DFT results

| crystal | symmetry | case | functional | remark | result |
|---|---|---|---|---|---|
| rhombohedral BrNiPZn | R3m, no. 160 | - | DFT (LDA) | - | density of states within about 0.2 eV of the Fermi level 0.534 states/eV per atom; mean Fermi velocity 4.369 10⁵ m/s |
| cubic lanthanum hexaboride | Pm-3m, no. 221 | - | PBEsol+D3(BJ) | - | density of states within about 0.2 eV of the Fermi level 0.123 states/eV per atom |
| FeCo2Si | Fm-3m | - | LAK | doubtful | density of states within about 0.2 eV of the Fermi level 0.146 states/eV per atom; spin polarisation near the Fermi level 89.98 % |
| cubic Co3Nb | Pm-3m, no. 221 | at the lattice parameters of NbRu3 | DFT-PBE | - | density of states within about 0.2 eV of the Fermi level 1.014 states/eV per atom; mean Fermi velocity 2.051 10⁵ m/s; spin polarisation near the Fermi level -90.73 %; largest spin moment on one atom 0.858 μB |
| cubic arsenic | Pm-3m, no. 221 | - | DFT (LDA) | - | density of states within about 0.2 eV of the Fermi level 0.422 states/eV per atom |
| B2 AuZn | Pm-3m, no. 221 | +3% [001]/[110] shear strain | AM05 | - | density of states within about 0.2 eV of the Fermi level 0.242 states/eV per atom; mean Fermi velocity 14.98 10⁵ m/s |
| tetragonal C2N2Nb3Ta | I4/mmm, no. 139 | -1% equibiaxial strain in (001) | DFT-r2SCAN | - | density of states within about 0.2 eV of the Fermi level 0.389 states/eV per atom; energy relative to the unstrained cell 5.540 meV/atom; mean in-plane stress, positive in tension -8.323 GPa |
| tetragonal AgCoZn2 | P4/mmm, no. 123 | -1% equibiaxial strain in (001) | PW91 | doubtful | density of states within about 0.2 eV of the Fermi level 0.573 states/eV per atom |
| cubic Ag3Ta | Pm-3m, no. 221 | +3% strain along the [111] axis, no transverse cell relaxation | DFT (LDA) | - | density of states within about 0.2 eV of the Fermi level 1.936 states/eV per atom |
| hexagonal BNi6Si2 | P-62m, no. 189 | +1.6% [0001] uniaxial strain | DFT-PBEsol | - | density of states within about 0.2 eV of the Fermi level 0.429 states/eV per atom; energy relative to the unstrained cell 0.606 meV/atom; uniaxial stress, positive in tension 1.264 GPa |
| orthorhombic CGe3Si2 | Imm2, no. 44 | - | GFN1-xTB (tight binding) | - | density of states within about 0.2 eV of the Fermi level 0.032 states/eV per atom |
| trigonal Cr2P4PdRu | P-3m1, no. 164 | - | revTPSS | - | density of states within about 0.2 eV of the Fermi level 0.552 states/eV per atom |
| RbBiO3 | Pm-3m | - | vdW-DF-cx | - | density of states within about 0.2 eV of the Fermi level 0.416 states/eV per atom |
| tetragonal HfZn6Zr | I4mm, no. 107 | - | DFT-PBEsol | - | density of states within about 0.2 eV of the Fermi level 0.341 states/eV per atom |
| MnVAsPb | P3m1 | - | WC | - | density of states within about 0.2 eV of the Fermi level 0.751 states/eV per atom; mean Fermi velocity 1.784 10⁵ m/s; spin polarisation near the Fermi level -36.88 %; largest spin moment on one atom 2.630 μB |
| Pt2Ru2GeSi3 | Pm | +3% biaxial strain in the (001) plane, other dimensions held | DFT-r2SCAN | doubtful | density of states within about 0.2 eV of the Fermi level 0.103 states/eV per atom |